Calculated properties

monoclinic hafnium dioxide in P21/c, #14, substitutional La impurity at the Hf site paired with a substitutional W impurity at the Hf site (LaHf–WHf), charge +1, atom: O with 1 W at 1.86 Å, 1 Hf at 2.23 Å and 1 La at 2.48 Å, 1.9 Å from the defect; HSE06 ΔSCF on r2SCAN geometries (remark: such values missed their lab check); core-level O 1s binding-energy shift (relative to the same site in the perfect crystal) 0.83 eV; core-level O 1s binding-energy shift (relative to the mean over O's sites in the perfect crystal) 0.57 eV